Calculated properties

| formula | symmetry | method | remark | result |
|---|---|---|---|---|
| Nb6C5P | P-31m | SevenNet-0 (machine-learned potential) | - | bulk modulus 229 GPa |
| C5H4N2O2 | P2_1/m | DFT-LDA | doubtful: it includes the strain energy of another functional's geometry | formation energy -0.41 eV per atom |